{"formula": "In4 Mg3 (170) surface", "sg": "Cmmm, #65", "case": "slab: large", "xc": "r²SCAN", "energy of chlorine adsorption with the regularized-restored SCAN (r²SCAN) functional [eV]": -1.88}
{"formula": "C1 Hf1 Ti1 (0001) surface", "sg": "P6_3/mmc, #194", "case": "slab: large", "xc": "r²SCAN", "energy of chlorine adsorption with the regularized-restored SCAN (r²SCAN) functional [eV]": -3.40, "ΔE_ads(OH) at the r²SCAN level [eV]": -3.23, "r²SCAN adsorption energy difference ΔE_Cl − ΔE_OH [eV]": -0.17}
{"formula": "Fe2 Si2 Zr1 (001) surface", "sg": "I4/mmm, #139", "case": "slab: large", "xc": "r²SCAN", "energy of chlorine adsorption with the regularized-restored SCAN (r²SCAN) functional [eV]": -2.71, "ΔE_ads(OH) at the r²SCAN level [eV]": -1.96, "r²SCAN adsorption energy difference ΔE_Cl − ΔE_OH [eV]": -0.75}
{"formula": "Al1 Cu2 (0001) surface", "sg": "P6_122, #178", "case": "slab: large", "xc": "r²SCAN", "energy of chlorine adsorption with the regularized-restored SCAN (r²SCAN) functional [eV]": -1.01}